Simulation summary

With ωB97M-V//ωB97X-D3(BJ), we obtain for the gas-phase protolysis Ni(Me-amd)2 + HCOOH → Ni(Me-amd)(HCOO) + HMe-amd (HMe-amd: N,N'-dimethylacetamidine, Me-amd: N,N'-dimethylacetamidinate) (remark: this method missed its lab check on activation energies; the saddle lies below the separated products; spin-contaminated) a Δ‡H at 298 K (singlet PES, referenced to separated reactants) of -40.7 kJ mol⁻¹.
With DFT-r2SCAN, we obtain for an O atom (bonded to 3 In and 1 Zn; 3.40 Å from the defect) at interstitial H (charge -1; as a hydroxyl; nearest metals In at 2.6 Å, Zn at 2.6 Å, Zn at 2.6 Å, In at 2.7 Å and In at 2.8 Å) in amorphous In-Ga-Zn oxide (In:Ga:Zn = 2:1:2) (remark: not checked against measurements; a learned potential made the glass; it may ionize in a larger cell; metals trap two of the electrons, and in HSE06 such forms are almost never as stable as charge +1; without the cell's charged background, about 0.2 eV higher per unit of positive charge; with the core hole its sign may differ) an initial-state contribution to the O 1s binding energy shift from the average over O atoms in the defect-free film of 0.27 eV and an initial-state O 1s core-level shift (CLS) from the same atom's binding energy in the pristine structure of 0.04 eV.